compound	space group	system	functional	theoretical band gap [eV]	measured
Ag<sub>5</sub>Pd	P2/m	-	MS2	0.00	-
MoTaCSe<sub>2</sub>	P3m1	-	rVV10	0.00	-
chalcostibite copper antimony disulfide	Pnma	(100)-plane biaxial strain: +1.2%	r²SCAN	0.83	unstrained CuSbS2 (Pnma): band gap 1.5 eV
Fe7Ga	I4/mmm	+3% biaxial strain in the (110) plane	r²SCAN	0.00	-
AlB<sub>3</sub>N<sub>4</sub>	P-4m2	uniaxially strained by +3% along [110], zero transverse strain	HSE	4.65	-
ordered Al<sub>0.5</sub>In<sub>0.5</sub>P<sub>0.25</sub>As<sub>0.25</sub>Sb<sub>0.5</sub>	Cm	-1% axial strain in the [100] direction	HSE	0.44	-
Br<sub>3</sub>F	Cmc2<sub>1</sub>	external pressure of 6 GPa	HSE06+D3	2.31	-
ScSbO<sub>4</sub>	Cmmm	-	QSGW	4.83	-